MgRu2O6 (P42/mnm), interstitial Be by r2SCAN → relaxation volume of one Be interstitial 3.5 Å³, M_tot(host cell + one Be atom) − M_tot(host cell) 1.67 μB
Sc2(CN2)3 (R-3c), interstitial Be by r2SCAN → relaxation volume of one Be interstitial -9.7 Å³, M_tot(host cell + one Be atom) − M_tot(host cell) 2 μB